PET-OMat-S (machine-learned potential) predicts that Mg4Hg3Se7 (R3, #146) has a modulus of rigidity (Hill average) of 15.29 GPa, an E_VRH of 41.07 GPa, an elastic tensor component C11 of 68.39 GPa, an elastic tensor component C12 of 33.20 GPa, an elastic tensor component C13 of 28.84 GPa and an elastic tensor component C33 of 73.00 GPa. PET-OMat-S+D3(BJ) (machine-learned potential) predicts that SrMg5Sb4 (P-3m1) has a modulus of rigidity (Hill average) of 20.88 GPa, an E_VRH of 54.24 GPa, an elastic tensor component C11 of 74.22 GPa, an elastic tensor component C12 of 40.30 GPa, an elastic tensor component C13 of 26.06 GPa and an elastic tensor component C33 of 72.89 GPa. MACE-MPA-0 (machine-learned potential) gives Zn3BeSTe3 (R3m, #160) a modulus of rigidity (Hill average) of 23.66 GPa, an E_VRH of 61.37 GPa, an elastic tensor component C11 of 87.51 GPa, an elastic tensor component C12 of 34.96 GPa, an elastic tensor component C13 of 26.00 GPa and an elastic tensor component C33 of 104.4 GPa. PET-OMat-S (machine-learned potential) predicts that Pb5S2Te3 (C2/m, #12) has a modulus of rigidity (Hill average) of 19.74 GPa, an E_VRH of 50.86 GPa, a polycrystalline Poisson's ratio ν (Hill average) of 0.288, a longitudinal wave speed cL in a polycrystal of 2.930 km s⁻¹, a polycrystalline transverse sound velocity of 1.598 km s⁻¹ and a Debye temperature (elastic) of 167.4 K. Stillinger-Weber (force field) predicts that Zn5S4Te (R3m) has a modulus of rigidity (Hill average) of 34.88 GPa, an E_VRH of 94.33 GPa, an elastic tensor component C11 of 184.4 GPa, an elastic tensor component C12 of 95.15 GPa, an elastic tensor component C13 of 72.30 GPa and an elastic tensor component C33 of 130.9 GPa. MACE-MPA-0 (machine-learned potential) predicts that ZnRh2Pt (Cmmm, #65) has a modulus of rigidity (Hill average) of 87.05 GPa, an E_VRH of 230.2 GPa, a polycrystalline Poisson's ratio ν (Hill average) of 0.322, a longitudinal wave speed cL in a polycrystal of 4.984 km s⁻¹, a polycrystalline transverse sound velocity of 2.552 km s⁻¹ and a Debye temperature (elastic) of 349.2 K. PET-OMAD-S (machine-learned potential) predicts that Al4P2AsSb (I-4, #82) has a modulus of rigidity (Hill average) of 37.46 GPa, an E_VRH of 95.25 GPa, an elastic tensor component C11 of 103.3 GPa, an elastic tensor component C12 of 51.80 GPa, an elastic tensor component C13 of 53.00 GPa and an elastic tensor component C33 of 102.9 GPa. SevenNet-l3i5+D3(BJ) (machine-learned potential) predicts that BaCa3Se4 (Cmmm) has a modulus of rigidity (Hill average) of 24.61 GPa, an E_VRH of 62.85 GPa, a polycrystalline Poisson's ratio ν (Hill average) of 0.277, a longitudinal wave speed cL in a polycrystal of 4.341 km s⁻¹, a polycrystalline transverse sound velocity of 2.411 km s⁻¹ and a Debye temperature (elastic) of 262.9 K. SevenNet-0 (machine-learned potential) gives GaMg2AgS4 (I-42m, #121) a modulus of rigidity (Hill average) of 18.29 GPa, an E_VRH of 49.31 GPa, an elastic tensor component C11 of 68.99 GPa, an elastic tensor component C12 of 46.22 GPa, an elastic tensor component C13 of 46.75 GPa and an elastic tensor component C33 of 68.07 GPa. PET-OMat-S+D3(BJ) (machine-learned potential) gives Zn3BeS3Se (R3m, #160) a modulus of rigidity (Hill average) of 37.40 GPa, an E_VRH of 96.59 GPa, an elastic tensor component C11 of 134.9 GPa, an elastic tensor component C12 of 51.48 GPa, an elastic tensor component C13 of 44.32 GPa and an elastic tensor component C33 of 144.3 GPa. SevenNet-l3i5 (machine-learned potential) gives Zn7MgS6O2 (P3m1, #156) a modulus of rigidity (Hill average) of 28.21 GPa, an E_VRH of 75.34 GPa, an elastic tensor component C11 of 112.9 GPa, an elastic tensor component C12 of 60.14 GPa, an elastic tensor component C13 of 50.89 GPa and an elastic tensor component C33 of 138.0 GPa. PET-OMat-S (machine-learned potential) gives AlCu2Ta (Fm-3m, #225) a modulus of rigidity (Hill average) of 35.97 GPa, an E_VRH of 100.3 GPa, an elastic tensor component C11 of 177.2 GPa, an elastic tensor component C12 of 148.6 GPa, an elastic tensor component C44 of 65.51 GPa and a polycrystalline Poisson's ratio ν (Hill average) of 0.394. PET-MAD-S 1.6 (machine-learned potential) gives Ra2Rb2S3 (C2/m, #12) a modulus of rigidity (Hill average) of 10.79 GPa, an E_VRH of 27.96 GPa, a highest phonon frequency at q = 0 for the cell used in the calculation of 231.6 1/cm, a polycrystalline Poisson's ratio ν (Hill average) of 0.295, a longitudinal wave speed cL in a polycrystal of 3.036 km s⁻¹ and a polycrystalline transverse sound velocity of 1.636 km s⁻¹. PET-MAD-S 1.6 (machine-learned potential) predicts that Al6CuLa (P4/mmm, #123) has a modulus of rigidity (Hill average) of 47.64 GPa, an E_VRH of 119.4 GPa, an elastic tensor component C11 of 134.9 GPa, an elastic tensor component C12 of 28.81 GPa, an elastic tensor component C13 of 62.73 GPa and an elastic tensor component C33 of 163.5 GPa. Stillinger-Weber (force field) predicts that ZnCd5Se2S2Te2 (Cm, #8) has a modulus of rigidity (Hill average) of 29.76 GPa, an E_VRH of 75.72 GPa, a highest phonon frequency at q = 0 for the cell used in the calculation of 402.1 1/cm, an enthalpy of mixing ΔH_mix from the Cm end members Cd5ZnSe4Te2 and Cd5ZnS4Te2 of -1.107 meV per atom, a polycrystalline Poisson's ratio ν (Hill average) of 0.272 and a longitudinal wave speed cL in a polycrystal of 4.155 km s⁻¹. PET-OMAD-S (machine-learned potential) gives MoSi2C3 (I-4m2, #119) a modulus of rigidity (Hill average) of 74.04 GPa, an E_VRH of 199.0 GPa, an elastic tensor component C11 of 335.6 GPa, an elastic tensor component C12 of 104.5 GPa, an elastic tensor component C13 of 171.7 GPa and an elastic tensor component C33 of 356.6 GPa. PET-OMat-S (machine-learned potential) predicts that ZnCuYLa (F-43m, #216) has a modulus of rigidity (Hill average) of 22.38 GPa, an E_VRH of 59.19 GPa, an elastic tensor component C11 of 79.53 GPa, an elastic tensor component C12 of 43.57 GPa, an elastic tensor component C44 of 25.91 GPa and a polycrystalline Poisson's ratio ν (Hill average) of 0.322. PET-OMAD-S (machine-learned potential) gives RhAsSe (P213, #198) a modulus of rigidity (Hill average) of 76.59 GPa, an E_VRH of 193.3 GPa, an elastic tensor component C11 of 267.7 GPa, an elastic tensor component C12 of 68.87 GPa, an elastic tensor component C44 of 64.27 GPa and a polycrystalline Poisson's ratio ν (Hill average) of 0.262. PBEsol predicts that RhLiRb2Br6 (P-3m1, #164) has a modulus of rigidity (Hill average) of 4.87 GPa, an E_VRH of 12.85 GPa, an elastic tensor component C11 of 27.66 GPa, an elastic tensor component C12 of 8.79 GPa and an elastic tensor component C13 of 3.01 GPa. LDA gives HfMgF6 (Fm-3m, #225) a modulus of rigidity (Hill average) of 40.61 GPa, an E_VRH of 106.3 GPa, an elastic tensor component C11 of 246.5 GPa, an elastic tensor component C12 of 16.12 GPa and an elastic tensor component C44 of 16.58 GPa. PET-OMat-S (machine-learned potential) gives SnMn2ZnO6 (R3, #146) a modulus of rigidity (Hill average) of 53.99 GPa, an E_VRH of 143.6 GPa, an elastic tensor component C11 of 257.5 GPa, an elastic tensor component C12 of 121.6 GPa, an elastic tensor component C13 of 87.62 GPa and an elastic tensor component C33 of 183.3 GPa. PET-OMat-S (machine-learned potential) gives VWC2 (P-6, #174) a modulus of rigidity (Hill average) of 142.3 GPa, an E_VRH of 368.4 GPa, an elastic tensor component C11 of 451.4 GPa, an elastic tensor component C12 of 244.3 GPa, an elastic tensor component C13 of 158.8 GPa and an elastic tensor component C33 of 674.4 GPa. PET-OMat-S (machine-learned potential) predicts that Al4Cu2PtIr (P3m1, #156) has a modulus of rigidity (Hill average) of 48.57 GPa, an E_VRH of 131.1 GPa, an elastic tensor component C11 of 225.9 GPa, an elastic tensor component C12 of 118.4 GPa, an elastic tensor component C13 of 91.58 GPa and an elastic tensor component C33 of 252.3 GPa. MACE-MPA-0 (machine-learned potential) gives CuPtNiAl3 (P4mm) a modulus of rigidity (Hill average) of 43.63 GPa, an E_VRH of 120.3 GPa, an elastic tensor component C11 of 190.5 GPa, an elastic tensor component C12 of 149.1 GPa, an elastic tensor component C13 of 157.9 GPa and an elastic tensor component C33 of 179.4 GPa.